1. TiPdPb in P-4m2: r2SCAN shear modulus μ 36 GPa, Young's modulus 99 GPa
2. TiNb2 in P-3m1: r2SCAN+D4 incompressibility 155 GPa
3. SnMo2O8 in C2/m: r2SCAN+rVV10, harmonic minimum optical phonon frequency at q = 0 (r2SCAN, imaginary given as negative) 70 1/cm, frequency of the top phonon branch at Γ at the r2SCAN level, ignoring LO-TO splitting 988 1/cm, lowest cell-doubling phonon frequency (r2SCAN, negative if imaginary) 52 1/cm, largest imaginary phonon frequency (r2SCAN, given as negative, 0 if none) 0 1/cm, phonon cutoff frequency from r2SCAN 1011 1/cm, average phonon frequency (r2SCAN) 400 1/cm
4. CaMg2(PO4)2 in P-3: r2SCAN ρ 2.66 g/cm³, formation energy with respect to competing phases 26 meV/atom, cohesive energy of the solid 5.62 eV per atom
5. MgCdGeO4 in P4122: HSE06 calculated band gap 3.7 eV
6. Cs3MoO4 in Pnma, double counting: following, kelvin: 600: r2SCAN+DMFT at 600 K, paramagnetic largest long-time local moment (z component, paramagnetic DMFT) 0.80 Bohr magnetons, largest equal-time local moment ⟨m_z²⟩^(1/2) from dynamical mean-field theory (DMFT) 1.63 Bohr magnetons
7. LiScGe in F-43m, temperature: 300: Boltzmann equation in PET-MAD, on a structure that the potential relaxed and DFT didn't coherence fraction κ_C/κ_L at 300 K (MLIP, BTE) 0.59 %, four-phonon scattering fraction for heat-carrying phonons at 300 K (BTE, MLIP) 13.2 %, phonon MFP at 50% of cumulative κ_L at 300 K from the Boltzmann transport equation with an MLIP 206.1 nm, phonon thermal conductivity along a at 300 K from the BTE with MLIP force constants 17.99 W/(m·K), MLIP-based phonon thermal conductivity in the b direction at 300 K from Boltzmann transport theory 17.99 W/(m·K), c-axis κ_lat at 300 K from Boltzmann transport with a machine-learned force field 17.99 W/(m·K)
8. Cu3CoAl2O6 in C2/m, (010) surface, no spin: r2SCAN (remark: may be polar) surface energy γ 1.7 J/m²
9. Rb6PtGe2O2S6 in P-1: rev-vdW-DF2 ρ 4.00 g/cm³
10. RaHfSe3 in P63/mmc: HSE06 calculated band gap 0.4 eV
11. Ac2CuSbTe2Se3 in Pnma: r2SCAN formation enthalpy -1.3 eV per atom
12. GdAu3O6 in P-3m1: r2SCAN mean atomic volume 14 A^3/atom